Calculated properties

compound & space group & system & functional & remark & result \\
\hline
BaMg4In8 & C2/m & neutral In-on-Mg antisite (site 1 of 2), 26-atom cell, from the pure elements & HSE06 & doubtful: it includes the strain energy of another functional's geometry & formation energy 0.33 eV \\
tetragonal Al₂ZnSc₃ & P4/mmm, tetragonal & Ga substitutional on Zn, on 1 of 4 sublattice sites & rev-vdW-DF2 & - & density of states within about 0.4 eV of the Fermi level 0.567 states/eV per atom \\
tetragonal AlMg₄Ca₅(1 1 0) surface & P4/mmm, tetragonal & 8.2 Å thick film & LDA & - & density of states within about 0.2 eV of the Fermi level 0.872 states/eV per atom \\
rhombohedral ordered Cd₀.₅Zn₁.₅SnO₄ & R3̄m, rhombohedral & neutral vacant O site (next to 1 Cd, 1 Sn and 2 Zn), cell size N_atoms = 28 & HSE06 & - & calculated widest gap near the Fermi level 1.508 eV; calculated gap between filled and empty levels 1.508 eV \\
tetragonal CuPd₂Fe & P4/mmm, tetragonal & - & optPBE-vdW & - & net magnetic moment 0.88 μB/atom \\
K2Pb2Ge2O7 & P-3 & (10-10) surface, 10.0 Å film & PBEsol & - & electron affinity 2.23 eV \\
hexagonal MnS₂ (manganese disulfide) & P6₃mc, hexagonal & nanosheet, 1L nanosheet & r2SCAN+rVV10 & - & cleavage energy 0.32 J/m2 \\
SnPb3 & I-42d & - & r2SCAN & - & calculated band gap 0.00 eV \\
rhombohedral InGaZnO₄ (IGZO) & R3m, rhombohedral & Co substitutional on Ga, on 1 of 4 sublattice sites & r2SCAN+rVV10 & - & net spin moment of the cell 2 μB; largest spin moment on one atom 1.755 μB \\
tetragonal Al₃CoRu₂ & P4/nmm, tetragonal & neutral antisite Al on the Ru sublattice (site 2 of 2), 24-atom supercell, referenced to the pure elements & LDA & doubtful: it includes the strain energy of another functional's geometry & formation energy 0.16 eV \\
hexagonal Al₃RuTi₂ & P6₃/mmc, hexagonal & neutral vacant Ti site, 36-atom supercell, referenced to the pure elements & r2SCAN+SOC & - & formation energy 2.88 eV \\
cubic BiZr(0 0 1) surface & P2₁3, cubic & 11.5 Å thick film & r2SCAN & - & mean distance to the nearest neighbour 2.994 Å; distance between the film's outermost nuclei 10.38 Å; shortest distance between two atoms 2.927 Å \\
cubic Co₇Nb & Fm3̄m, cubic & neutral vacant Co site (next to 12 Co), 32-site supercell, μ_Nb at the Nb-rich limit & r2SCAN & - & formation energy 1.95 eV \\
tetragonal Sn₂YCa & P4/mmm, tetragonal & As substitutional on Sn, on 1 of 16 sublattice sites & r2SCAN+D3(BJ)-ATM+SOC & doubtful: it includes the strain energy of another functional's geometry & substitution energy -0.52 eV \\
cubic GaNi₄Zr & F4̄3m, cubic & neutral antisite Zr on the Ni sublattice, 24-atom supercell, referenced to the pure elements & r2SCAN-L & - & formation energy 1.33 eV \\
monoclinic Zr₂SnSTe₄Se & Cm, monoclinic & - & HSE06 & - & calculated band gap 0.00 eV \\
triclinic Cd₂Ba₂SeS₃O₁₆ & P1, triclinic & - & MACE-MPA-0 (machine-learned potential) & - & volume 14.6 Å³/atom \\
Mg2Cd2S3Se & Cm & (010) surface, 6.2 Å film & PBEsol+D3(BJ) & - & ionization energy 5.99 eV \\
cubic HfB₁₂ (hafnium dodecaboride) & Fm3̄m, cubic & (0 0 1)-oriented surface, 3.7 Å thick film & PBEsol & - & calculated band gap 0.00 eV \\
tetragonal ZnPt₄Ca₂Si₃ & P4̄m2, tetragonal & neutral vacant Pt site (site 1 of 3), 40-atom supercell, referenced to the pure elements & r2SCAN+SOC & doubtful: it includes the strain energy of another functional's geometry & formation energy 1.62 eV \\
hexagonal Ga₂Ce & P6/mmm, hexagonal & - & PBEsol & - & density of states within about 0.2 eV of the Fermi level 2.572 states/eV per atom; mean Fermi velocity 0.813 10⁵ m/s; spin polarisation near the Fermi level 68.46 %; largest spin moment on one atom 0.494 μB \\
rhombohedral Al₂Y₄La(101̄1) surface & R3̄m, rhombohedral & 9.0 Å thick film & r2SCAN & - & calculated band gap 0.00 eV \\
tetragonal AgPd₃Ca₂As₄ & P4̄m2, tetragonal & Au substitutional on Ag, on 1 of 4 sublattice sites & r2SCAN+SOC & - & density of states within about 0.4 eV of the Fermi level 0.340 states/eV per atom \\
tetragonal NiLaAs₂(1 0 0) surface & P4/nmm, tetragonal & 4.0 Å thick film & PBEsol+DMFT & - & largest lasting moment of a d shell in the paramagnet 0.052 μB; largest instantaneous moment of a d shell 0.997 μB; mass enhancement of the quasiparticles 1.166 \\
triclinic Pb₇S₄Se₃ & P1, triclinic & As substitutional on Se (site 2 of 3), on 1 of 6 sublattice sites & r2SCAN & doubtful & substitution energy 1.70 eV \\
rhombohedral Bi₂AsS & R3̄m, rhombohedral & - & PET-OMat-S (machine-learned potential) & without LO-TO splitting & highest zone-center phonon frequency 180 cm-1 \\
Ta2Ni2GeSi & Pmc21 & - & MS-B86bl & - & density of states within about 0.4 eV of the Fermi level 0.551 states/eV per atom \\
monoclinic Bi₂In₃Sr₂(1 0 0) surface & C2/m, monoclinic & 11.2 Å thick film & TM & - & work function 3.62 eV \\
orthorhombic Hg₄PbSe₅ & Imm2, orthorhombic & - & LDA & doubtful: it includes the strain energy of another functional's geometry & formation energy -0.22 eV/atom \\
cubic zirconium vanadate & Pa3̄, cubic & Sb substitutional on Zr, on 1 of 4 sublattice sites & r2SCAN & - & lattice constant a 8.863 Å; mean distance from the doped site to its 6 nearest neighbours 2.008 Å; change in volume per atom -1.697 % \\
monoclinic Cd₂PbSeTe₂ & Cm, monoclinic & - & r2SCAN & - & formation energy -0.51 eV/atom \\
trigonal Cd₂OS & P3m1, trigonal & neutral vacant S site, cell size N_atoms = 36 & r2SCAN & - & mean outward shift of the defect site's first shell of neighbours -0.272 Å; largest shift of a host atom 0.517 Å \\